[r2SCAN meta-GGA] low-density a-InGaZnO4 (ρ = 5.24 g/cm³), O atom (neighbours Ga at 1.79 Å (which has 4 O), In at 2.10 Å (5 O), In at 2.21 Å (5 O); 2.0 Å from the defect) at an O vacancy holding one H (charge -1; as H on metal; the missing O was bonded to 1 In, 1 Ga and 1 Zn; nearest metals Ga at 1.8 Å, Zn at 2.1 Å, In at 2.3 Å, Zn at 2.9 Å and Zn at 3.2 Å) (remark: not checked against measurements; a learned potential made the glass; it may ionize in a larger cell; metals trap two of the electrons, and in HSE06 such forms are almost never as stable as charge +1; without the cell's charged background, about 0.2 eV higher per unit of positive charge; with the core hole its sign may differ): initial-state O 1s core-level binding energy shift relative to the O average in the defect-free film = -0.14 eV, initial-state O 1s core-level binding energy shift relative to the same atom in the defect-free structure = -0.81 eV